Simulation summary

Formula	Space group	Case	Functional	Remark	Result
ordered Sc₂Cd₀.₅Zn₀.₅O₄	F4̄3m	neutral native O interstitial, 28-atom cell, from the pure elements	WC	doubtful: it includes the strain energy of another functional's geometry	formation energy 1.12 eV
scheelite gadolinium vanadate(001) surface	-	11.3 Å film	BEEF-vdW	-	largest spin moment on one atom 6.760 μB
Hf₃NbC₂Si₂	P3m1	-	DFT-r2SCAN	-	lattice constant a 3.249 Å; lattice constant c 13.14 Å
spinel zinc gallate	Fd3̄m	substitutional Ir on the Zn site, 1 in 4	vdW-DF-C09	-	computed widest gap near the Fermi level 1.111 eV; computed gap between filled and empty levels 0.000 eV
VW₅Mo₆	Immm	substitutional Re on the Mo site (next to 2 V and 6 W), 1 in 12	r2SCAN+SOC	-	density of states within about 0.4 eV of the Fermi level 0.453 states/eV per atom
ordered Hf₀.₅Ti₀.₅MoN	Imma	-	MVS	-	density of states within about 0.4 eV of the Fermi level 0.466 states/eV per atom
Co₅Ge₃	P6₃/mcm	-	PET-OMat-S (machine-learned potential)	-	elastic constant C44 12.44 GPa; Poisson's ratio (Hill average) 0.395; longitudinal speed of sound in a polycrystal 4.776 km/s; transverse speed of sound in a polycrystal 1.990 km/s; elastic Debye temperature 288.4 K
tetragonal strontium molybdate	-	substitutional Sb on the Mo site, 1 in 4	DFT (LDA)	-	net spin moment of the cell 1 μB; largest spin moment on one atom 0.147 μB
Fe₈CoRhPt₂	C2/m	-	DFT-r2SCAN	-	density of states within about 0.4 eV of the Fermi level 0.622 states/eV per atom; spin polarisation near the Fermi level -59.68 %; largest spin moment on one atom 3.053 μB; energy of mixing from Fe4RhPt and Fe4CoPt in the Cmmm structure -0.478 meV/atom
Ba₂IrPdIn₄(010) surface	Amm2	11.3 Å film	DFT-r2SCAN	-	surface energy 0.90 J/m²
MgHg2S3	Imm2	(010) surface, 18.4 Å film	DFT-r2SCAN	-	ionization energy 6.32 eV
SrCuO₂	Cmcm	substitutional Al on the Cu site, 1 in 8	DFT-HSE06	-	density of states within about 0.4 eV of the Fermi level 0.161 states/eV per atom
Pb₃Zr₂SnO₉	Cm	-	PBE0	-	computed band gap 4.91 eV
Cs₃Ag₂Cl₃Br₂	I4/mmm	-	DFT-PBEsol	-	lowest optical phonon at the zone centre (negative if imaginary) 18.31 cm⁻¹
Y3Ir	Pnma	(100) surface, 3.6 Å film	DFT-PBEsol	-	density of states within about 0.2 eV of the Fermi level 1.434 states/eV per atom
SbSe₂	-	substitutional Bi on the Se site (3-fold site) in a sheet, 1 in 48	DFT-PBEsol	-	net spin moment of the cell 1 μB; largest spin moment on one atom 0.189 μB